Formula, Case, Theory, Result
gaseous BiPh2⁺, "singlet, cation of: diphenylbismuth", ωB97X-D3(BJ), Bi-C distance (center to ligand) 2.147 Å; C-Bi-C angle 101 degrees
gaseous BiPh3, -, PBE0-D3(BJ), Bi-C distance (centre to ligand) 2.240 Å; intrinsic atomic orbital charge on the central Bi 0.71 e; Bader charge on the central Bi 1.02 e